Computed values

When H_i in a-Ga-Sn-O (Ga:Sn = 1:1) is calculated with r²SCAN (remark: a learned potential made the glass; not checked against measurements; leaves out levels buried in the valence band; some of its traps are shallow in r2SCAN, and may ionise in a larger cell), the standard deviation over sites of the occupied Kohn-Sham defect level, charge -1, hydroxyl beside two trapped electrons is 0.36 eV. We ran DD-PBE0 on hydrogen interstitial defect in amorphous In-W-Zn oxide of metal composition In:W:Zn = 3:1:2 (remark: a learned potential made the glass; not checked against measurements; leaves out levels buried in the valence band) and found that its standard deviation over sites of the occupied Kohn-Sham defect level, charge -1, hydroxyl beside two trapped electrons is 0.36 eV. When hydrogen interstitial defect in amorphous In-Ga-Mg oxide of metal composition In:Ga:Mg = 1:1:1 is calculated with DD-PBE0 (remark: a learned potential made the glass; not checked against measurements; leaves out levels buried in the valence band; some of its traps are shallow in r2SCAN, and may ionise in a larger cell), the standard deviation over sites of the occupied Kohn-Sham defect level, charge -1, hydroxyl beside two trapped electrons is 0.50 eV. We ran r²SCAN on an O vacancy holding one H in amorphous In-Y oxide (In:Y = 5:1) (remark: a learned potential made the glass; not checked against measurements; leaves out levels buried in the valence band; some of its traps are shallow in r2SCAN, and may ionise in a larger cell) and found that its standard deviation over sites of the occupied Kohn-Sham defect level, charge -1 is 0.22 eV. When interstitial H in amorphous Ga-Sn-Zn oxide (Ga:Sn:Zn = 1:2:4) is calculated with HSE06 (remark: a learned potential made the glass; not checked against measurements; leaves out levels buried in the valence band), the standard deviation over sites of the occupied Kohn-Sham defect level, charge -1, hydroxyl beside two trapped electrons is 0.24 eV. We ran HISS on an O vacancy holding one H in amorphous In-Sn-Zn oxide (In:Sn:Zn = 4:1:1) (remark: a learned potential made the glass; not checked against measurements; leaves out levels buried in the valence band; some of its traps are shallow in r2SCAN, and may ionise in a larger cell) and found that its standard deviation over sites of the occupied Kohn-Sham defect level, charge -1 is 0.73 eV. We ran HSE06 on an O vacancy capturing one H in amorphous In-W-O (In:W = 5:1) (remark: a learned potential made the glass; not checked against measurements; leaves out levels buried in the valence band; some of its traps are shallow in r2SCAN, and may ionise in a larger cell) and found that its standard deviation over sites of the occupied Kohn-Sham defect level, charge -1 is 0.39 eV. When hydrogen interstitial defect in amorphous In-Mg-Zn oxide of metal composition In:Mg:Zn = 3:1:2 is calculated with HSE06 (relaxed in HSE06) (remark: a learned potential made the glass; not checked against measurements; leaves out levels buried in the valence band; some of its traps are shallow in r2SCAN, and may ionise in a larger cell), the standard deviation over sites of the occupied Kohn-Sham defect level, charge -1, hydroxyl beside two trapped electrons is 0.27 eV.